[HSE06+D3] BaIn2Te4 (space group No. 66): calculated electronic band gap = 1.56 eV
[DFT (r2SCAN)] LiPd2Sb2 (space group No. 12): theoretical density = 7.86 g cm⁻³, energy relative to the most stable decomposition products = 34 meV per atom, atomisation energy per atom = 3.48 eV atom⁻¹, density of states at the Fermi energy = 0.27 per eV per atom
[DFT (r2SCAN)] GaMg2N4P (space group No. 31): shear modulus G = 90 GPa, E-modulus = 231 GPa
[a search for surface states (r2SCAN)] thortveitite-type Ge2O7Sc2: calculated total extent of surface states into the band gap = 0.40 eV, calculated intrusion of filled surface bands into the bulk gap = 0.40 eV, calculated extent of unoccupied surface states into the band gap = 0.00 eV
[DFT (r2SCAN)] Sc2InSe4 (space group Cmcm): theoretical density = 5.19 g cm⁻³, energy relative to the most stable decomposition products = 110 meV per atom, atomisation energy per atom = 4.43 eV atom⁻¹, density of states at the Fermi energy = 0.29 per eV per atom
[DFT (r2SCAN)] SrIr2Al9 (space group I41/amd): net magnetization = 0.00 μ_B/atom
[DFT (r2SCAN)] Gd3Rh2Tl3 (space group No. 189): theoretical density = 11.33 g cm⁻³, energy relative to the most stable decomposition products = -7 meV per atom, atomisation energy per atom = 4.23 eV atom⁻¹, density of states at the Fermi energy = 0.61 per eV per atom
[r2SCAN+rVV10] F10Rb4Zn3 (space group No. 139): formation energy from the elements = -2.88 eV atom⁻¹